First-principles data

compound & symmetry & case & method & result \\
\hline
ordered Ag$_{2}$Si$_{0.5}$Ge$_{0.5}$STe$_{2}$ & Cm & 1:1 superlattice & PET-OMat-S (machine-learned potential) & volume 28.2 Å³ per atom \\
LaNiCu$_{2}$ & R3m & - & OFR2 & density of electronic states g(E) within roughly 0.4 eV on either side of the Fermi level 0.602 states/eV per atom \\
ordered Al$_{0.5}$Ga$_{0.5}$ & Amm2 & 1:1 superlattice & PET-MAD-S 1.6 (machine-learned potential) & volume 17.6 Å³ per atom \\
LiPd$_{4}$In & F$\bar{4}$3m & - & vdW-DF & density of electronic states g(E) within roughly 0.4 eV on either side of the Fermi level 0.595 states/eV per atom \\
ordered ScCu$_{2}$Al$_{1.5}$Ga$_{1.5}$ & P6/mmm & 1:1 superlattice & PET-OMAD-S (machine-learned potential) & elastic constant C$_{44}$ 59.01 GPa; polycrystalline Poisson's ratio ν (Hill average) 0.245; v$_{L}$ (polycrystal) 5.639 km s⁻¹; isotropic aggregate V$_{S}$ 3.278 km s⁻¹; Debye temperature (elastic) 435.9 K \\
YZrCoNiAl & Pmm2 & 1:1 superlattice & PBEsol & density of electronic states g(E) within roughly 0.4 eV on either side of the Fermi level 0.938 states/eV per atom \\
YScN$_{2}$ & P4/mmm & 1:1 superlattice & revTPSS & volume 13.2 Å³ per atom \\
LiBSe$_{2}$ & I$\bar{4}$2d & - & HSE06+BSE & 589 nm reflectivity 20.76 %; n(589 nm) 2.674 \\